{"compound": "rock salt MgSe", "method": "HSE06+BSE", "n at 589 nm including e–h interaction": 2.788, "measured": "refractive index = 2.44 (rock salt, at 589 nm)"}
{"compound": "LiAlO2", "space_group": "P41212", "method": "HSE06+BSE", "n at 589 nm including e–h interaction": 1.726, "measured": "refractive index = 1.6197 (γ, single crystal, at 633 nm, in the basal plane)"}
{"compound": "ZnHOF", "space_group": "Pmn21", "method": "G0W0+BSE", "n at 589 nm including e–h interaction": 1.685}
{"compound": "SrHfO3", "space_group": "Cmcm", "system": "+3% biaxial strain in the (010) plane, other dimensions held", "method": "HSE06+BSE", "n at 589 nm including e–h interaction": 2.113}
{"compound": "ZnSiN2", "space_group": "R-3m", "method": "HSE06+BSE", "n at 589 nm including e–h interaction": 2.523, "measured": "ZnSiN2 (Pna21): refractive index = 2.205 (film, at 676.4 nm, along c, TE max guided mode, assumed to be n_z)"}
{"compound": "zinc blende BeS", "space_group": "F-43m", "system": "-2% biaxial strain in the (111) plane", "method": "HSE06+BSE", "n at 589 nm including e–h interaction": 2.507}
{"compound": "Al3InN4", "space_group": "P-43m", "method": "G0W0+BSE", "n at 589 nm including e–h interaction": 2.236}
{"compound": "Sr2Sc2O5", "space_group": "C2/m", "system": "at 5 GPa", "method": "G0W0+BSE", "n at 589 nm including e–h interaction": 2.065}
{"compound": "wurtzite AlN", "method": "HSE06+BSE", "n at 589 nm including e–h interaction": 2.210, "measured": "refractive index = 2.2"}
{"compound": "NaGaO2", "space_group": "I-42d", "method": "HSE06+BSE", "n at 589 nm including e–h interaction": 1.860}
{"compound": "Cs2Li4Br5Cl", "space_group": "I-42m", "system": "at 1 GPa", "method": "HSE06+BSE", "n at 589 nm including e–h interaction": 1.855}
{"compound": "Sr2CaO3", "space_group": "P-3m1", "method": "G0W0+BSE", "n at 589 nm including e–h interaction": 1.954}
{"compound": "Al3P2As", "space_group": "P3m1", "system": "at 3 GPa", "method": "HSE06+BSE", "n at 589 nm including e–h interaction": 3.147}
{"compound": "Ca5B3O9F", "space_group": "Cm", "method": "HSE06+BSE", "n at 589 nm including e–h interaction": 1.751}
{"compound": "BiGaO3", "space_group": "Cm", "method": "HSE06+BSE", "n at 589 nm including e–h interaction": 2.432}
{"compound": "ZrO2", "space_group": "P42/nmc", "method": "HSE06+BSE", "n at 589 nm including e–h interaction": 2.321, "measured": "ZrO2 (tetragonal, P42/nmc): refractive index = 2.05 (film, visible region, approximate)"}